We ran rev-vdW-DF2 on orthorhombic GeH$_{3}$Cl (germyl chloride) in Cmc2$_{1}$, orthorhombic (at 1 GPa) (remark: doubtful) and found that its m$_{h}$* (harmonic average over directions) is 1.194 m_0.
We ran SevenNet-l3i5 (machine-learned potential) on rhombohedral Ba$_{3}$In$_{4}$O$_{9}$ in R32, rhombohedral and found that its shear modulus (VRH average) is 41.28 GPa, its Young's modulus (Voigt–Reuss–Hill average) is 109.3 GPa, its elastic constant C$_{11}$ is 179.5 GPa, its elastic constant C$_{12}$ is 80.80 GPa, its elastic constant C$_{13}$ is 52.07 GPa and its elastic constant C$_{33}$ is 206.0 GPa.
When tetragonal LaRuPb in P4/nmm, tetragonal is calculated with AM05, the formation energy per atom is -0.26 eV per atom.
When tetragonal HfSe$_{2}$ (hafnium diselenide) in P4$_{2}$/nmc, tetragonal is calculated with TASK, the electron effective mass m* is 0.49 m_0.
When tetragonal Fe$_{2}$AgGa$_{3}$ in P4/mmm, tetragonal (no spin) is calculated with DFT (PBEsol), the average DOS within approximately ±0.4 eV of the Fermi level is 0.946 states/eV per atom and the relative energy vs. the run started from ferromagnetic order is 8.95 meV per Fe atom.
When monoclinic TlInCl$_{6}$ in C2, monoclinic is calculated with HSE06+D3, the mean atomic volume is 28.8 Å³/atom.
We ran HISS on monoclinic WCo$_{2}$ in C2/m, monoclinic and found that its mean atomic volume is 11.6 Å³/atom.
When tetragonal Sc$_{4}$In$_{2}$AlN$_{7}$ in I4mm, tetragonal is calculated with r2SCAN meta-GGA, the mean atomic volume is 11.5 Å³/atom.
When C2H9N4O4P in Cc is calculated with rVV10 (remark: doubtful), the m$_{h}$* (harmonic average over directions) is 5.230 m_0.
We ran mBEEF on trigonal Na$_{2}$IrF$_{6}$ (sodium hexafluoroiridate(IV)) in P$\bar{3}$1m, trigonal and found that its net magnetization is 0.11 μ_B/atom.
When monoclinic Sn$_{4}$S$_{2}$OSe$_{3}$Te$_{2}$ in Pm, monoclinic (+2.4% biaxial strain in the (001) plane) is calculated with r2SCAN+rVV10, the theoretical bandgap energy is 0.00 eV.
We ran OFR2 on tetragonal Pt$_{5}$Li in P4/mmm, tetragonal and found that its average DOS within approximately ±0.2 eV of the Fermi level is 1.340 states/eV per atom.